[r2SCAN meta-GGA] Y2AmF8 in No. 12: effective electron mass at 4° to the ab-plane normal = 0.59 m0, effective electron mass at 4° to the a direction = 0.65 m0, conduction-band effective mass along b = 0.68 m0
[r2SCAN meta-GGA] Rb2KTiOF5 in No. 107: effective mass of conduction electrons within the a–b plane = 14 m0
[r2SCAN+rVV10] CsSrBi in No. 129: effective mass of conduction electrons within the a–b plane = 0.19 m0, electron m* (∥ c) = 0.23 m0
[r2SCAN+U+rVV10] Rb2LiTiBr6 in No. 12: conduction-band effective mass along b = 2.6 m0, effective electron mass at 8° to the ab-plane normal = 4.8 m0, effective electron mass at 8° to the a direction = 6.7 m0
[r2SCAN+rVV10] Tl2PuGeSe4 in No. 10: effective electron mass at 13° to the a direction = 3.9 m0, conduction-band effective mass along b = 12 m0, effective electron mass at 13° to the ab-plane normal = 15 m0
[r2SCAN+rVV10] C6H8IN3O2 in No. 2: effective electron mass at 3° to the a direction = 2.8 m0, electron effective mass m* along a direction tilted 6° from the reciprocal axis b* = 10 m0
[r2SCAN meta-GGA] Li3NdTm2Se6 in C2/m: electron effective mass along a = 0.42 m0, conduction-band effective mass along b = 0.42 m0, out-of-plane (⊥ ab) electron effective mass m* = 0.55 m0
[r2SCAN+rVV10] La3ZnAlSe7 in No. 173: effective mass of conduction electrons within the a–b plane = 0.80 m0, electron m* (∥ c) = 2.0 m0